Computed values

## wurtzite AlN (P6_3mc), Sr at the Al position (Sr_Al), charge +1, spin 1, about Cs symmetry, nucleus: Al with 4 N at 1.87 to 1.90 Å, 4.51 Å from the atom with the most spin, mean of 2 alike
r²SCAN on HSE06 geometries results
quadrupole coupling eQVzz/h of ²⁷Al: -2.53 MHz
net spin on the atom (in its Voronoi cell): 0.005 electrons

## α-Al2O3 (R-3c), Y at the Al position neighboring a native O interstitial (Y_Al–O_i), charge +2, spin 1, about C1 symmetry, nucleus: Al with 6 O at 1.80 to 2.04 Å, 3.19 Å from the atom with the most spin
DD-PBE0 on HSE06 geometries results
quadrupole coupling eQVzz/h of ²⁷Al: -5.68 MHz
net spin on the atom (in its Voronoi cell): 0.011 electrons

## monoclinic ZrO2 (P21/c), Al on Zr's site next to Ta on Zr's site, charge -1, spin 1/2, about C1 symmetry, nucleus: Al with 6 O at 1.86 to 2.12 Å, part of the defect, 3.77 Å from the atom with the most spin
DD-PBE0 on HSE06 geometries results
quadrupole coupling eQVzz/h of ²⁷Al: -3.13 MHz
net spin on the atom (in its Voronoi cell): 0.001 electrons

## HfO2 (Pca21), Al on Hf's site next to Ti on Hf's site, charge 0, spin 1/2, about C1 symmetry, nucleus: Al with 6 O at 1.88 to 2.03 Å, part of the defect, 1.88 Å from the atom with the most spin
HSE results
remark: a lower, rearranged state exists; the electron may be partly the host's own
quadrupole coupling eQVzz/h of ²⁷Al: -5.46 MHz
field-gradient asymmetry η: 0.53
net spin on the atom (in its Voronoi cell): -0.010 electrons
net s spin on the atom (in its PAW sphere): -0.004 electrons
net p spin on the atom (in its PAW sphere): -0.005 electrons
net d spin on the atom (in its PAW sphere): -0.001 electrons